Computed values

1. bare Mo(110), surface Mo atom (bonded to 10 Mo, and to Cl and Si of the adsorbate; 0.1 Å above the adsorbate-free surface's top heavy atom; one of 5 alike) beside reacted Si2Cl6 (split into 2 × ClSi (on Mo) and 4 × Cl (on Mo)), coverage 0.89 per nm²: RPBE ΔSCF on r²SCAN+rVV10 geometries (remark: its lab check passed, but had no case like this; other products may be lower) core-level Mo 3d5/2 binding energy (from the Fermi level, calibrated to one measured line) 227.84 eV, core-level Mo 3d5/2 binding-energy shift (relative to the substrate's own line) -0.06 eV
2. zinc-blende BP [F-43m], interstitial As, charge -1, no free-carrier scattering, 1e20 defects/cm³: HSE06 (partly with r²SCAN force constants) + T-matrix and Boltzmann transport (remark: the same calculation in r2SCAN missed its lab check on dopants that give free carriers; from a small supercell, whose images affect the defect strongly) mean phonon-defect scattering rate from the force-constant change alone (1.5 THz) 0.099 ns⁻¹, mean phonon-defect scattering rate from the force-constant change alone (2 THz) 0.32 ns⁻¹, mean phonon-defect scattering rate from the force-constant change alone (3 THz) 1.9 ns⁻¹, mean phonon-defect scattering rate from the force-constant change alone (4 THz) 8.3 ns⁻¹, mean phonon-defect scattering rate from the force-constant change alone (6 THz) 110 ns⁻¹, mean phonon-defect scattering rate from the force-constant change alone (8 THz) 130 ns⁻¹
3. orthorhombic TaFeP [Pnma], r2SCAN structure, axes b < a < c: PBEsol + Boltzmann transport with a constant mean free path (remark: the same calculation in r2SCAN missed its lab check) ordinary weak-field Hall coefficient at 295 K (negative if electron-like) (field along a) -4.46 ×10⁻¹⁰ m³/C, ordinary weak-field Hall coefficient at 295 K (negative if electron-like) (field along b) 1.89 ×10⁻¹⁰ m³/C, ordinary weak-field Hall coefficient at 295 K (negative if electron-like) (field along c) -8.43 ×10⁻¹⁰ m³/C, ordinary weak-field Hall coefficient at 295 K (negative if electron-like) (averaged over directions) -3.67 ×10⁻¹⁰ m³/C
4. w-MgSe with a 180° domain wall on (21-30), an IDB* with a kink every 2½ cells, whose step moves those kinks, at -3% biaxial strain across the polar axis: r²SCAN (remark: not checked against measurements) wall energy 111 mJ/m², barrier for the whole wall to move one step 84.3 mJ/m², change in polarization across the wall 111.4 μC/cm²
5. the aqueous cleavage of the Si-O bond of SiF3-OSiH3 (a cluster model of SiO2) by water (helped by H2PO4⁻), 3 further explicit waters, etchant at 1 mol/L, associative path: PBE0-D3(BJ)/SMD//B3LYP-D4 (remark: this method missed its lab check) Gibbs energy of the product complex relative to the separated reactants (25 °C) -0.1 kJ/mol
6. InGaZnO4 in the amorphous phase, O atom (bonded to 2 In and 1 Ga; 3.77 Å from the defect) (the higher in shift of 2 such) at interstitial H (charge +1; as a hydroxyl; nearest metals Ga at 2.3 Å, In at 2.7 Å, In at 2.8 Å, Ga at 2.8 Å and In at 3.0 Å): r²SCAN (remark: not checked against measurements; a learned potential made the glass; without the cell's charged background, about 0.2 eV higher per unit of positive charge; with the core hole its sign may differ) initial-state O 1s binding-energy shift (relative to its element's mean in the defect-free film) 0.38 eV, initial-state O 1s binding-energy shift (relative to the same atom without the defect) 0.19 eV
7. polar orthorhombic (Pca21) ZrO2 with Ce on 6.25% of the cation sites, (111) film at +2% biaxial strain, one quasi-random Zr30Ce2O64 cell, lowest unconstrained path found for polarization reversal in 32 formula units: LDA (remark: not checked against measurements) switching barrier 14.0 meV per formula unit
8. BH3 adsorbed on Si(100)-(2×1), with one Cl on each dimer atom, coverage 0.85 per nm², intact: r²SCAN+rVV10 (remark: at best metastable, as a reacted form is lower in r2SCAN+rVV10) net Bader charge on the adsorbate -0.08 e, vacuum level shift on adsorption 0.04 eV
9. surface reaction Al(N(CH3)2)(ads) + H(ads) → Al(ads) + HN(CH3)2(ads) on IrAl(110) with Al/Ir termination: harmonic transition-state theory on RPBE//rev-vdW-DF2 (remark: the saddle has no imaginary mode on a rigid slab; the saddle is only one stage's, and another may be higher; DFT didn't follow the whole path) log10 of the forward rate constant in s⁻¹ (200 °C, per site at unit coverages) -6.3, log10 of the forward rate constant in s⁻¹ (300 °C, per site at unit coverages) -3.2, log10 of the forward rate constant in s⁻¹ (400 °C, per site at unit coverages) -1.0, log10 of the backward rate constant in s⁻¹ (300 °C, per site at unit coverages) 9.5
10. amorphous 3:2:1 indium-gallium-zinc oxide, O atom (neighbours Ga at 1.87 Å (which has 3 O), In at 2.06 Å (6 O), In at 2.11 Å (6 O); 3.18 Å from the defect) at an O vacancy holding one H (charge -1; as H on metal; the missing O was bonded to 3 In and 1 Ga; nearest metals Ga at 1.6 Å, In at 1.7 Å, In at 2.3 Å, In at 2.5 Å and Ga at 3.7 Å): LAK on r²SCAN geometries (remark: such values missed their lab check; a learned potential made the glass; it may ionize in a larger cell; metals trap two of the electrons, and in HSE06 such forms are almost never as stable as charge +1) quadrupole coupling C_Q of ¹⁷O 4.21 MHz, field-gradient asymmetry η 0.20
11. RuSi thermal ALD (RuCl4/purge/Si3H8/purge) on RuSi(110) (CsCl-type, Ru/Si-terminated), doses: 10 Pa for 2 s then 100 Pa for 10 s, with 5 s purges: a mean-field microkinetic model on rev-vdW-DF2 (worse than guessing on published processes) (remark: this model missed its lab check; growth from the precursor alone may be false; some by-products' volatility is assumed; whether it grows is reversed if a metal atom can join or leave the film with one halogen; self-limited growth, off the film's composition) net Ru growth per cycle (100 °C) 3.7 atoms/nm², net Si growth per cycle (100 °C) 5.5 atoms/nm², net Ru growth per cycle (200 °C) 7.7 atoms/nm², net Si growth per cycle (200 °C) 12 atoms/nm²
12. gaseous Si(NEt2), name: (diethylamido)silicon: binary-encounter-Bethe (BEB) theory on Hartree-Fock orbitals with an ωB97M-V threshold (remark: not checked against measurements) peak total electron-impact ionization cross section 16.6 Å², electron energy at the peak of the ionization cross section 68 eV
13. β-gallium oxide [C2/m], As(O), threefold (two tetrahedral Ga neighbors) O site, charge +1: r²SCAN on-site force constant of As (softest direction) 16.2 eV/Å², on-site force constant of As (intermediate direction) 22.4 eV/Å², on-site force constant of As (stiffest direction) 26.4 eV/Å²
14. hydroxylated m-HfO2(-111) surface (OH coverage: 2.3 nm⁻² terminal, 2.3 nm⁻² bridging), band of the skeletal bend at Hf bonded to seven O (mixed with the skeletal bend at Mo bonded to Cl and four O; 3 modes per cell) at the reacting site after the step O-H* + MoO2Cl2 → O-MoO2Cl* + HCl, 1.3 nm² cell: r²SCAN+rVV10 (remark: the product may have lower forms; less sure, as it couples to atoms that were held) share of the named motion in the band 46 %
15. the gas-phase dissociative electron attachment e⁻ + CClBrI → CBrI⁻ + Cl: r²SCAN-D4//ωB97X-D3(BJ) (remark: not checked against measurements) thermochemical threshold energy at 0 K 0.92 eV
16. product complex of the gas-phase ligand exchange MoOF4 + SiH3N(CH3)2 → MoO(N(CH3)2)F3 + SiH3F, singlet: r²SCAN-D4//ωB97X-D3(BJ) (remark: not checked against measurements) enthalpy at 298 K relative to the separated reactants -101.3 kJ/mol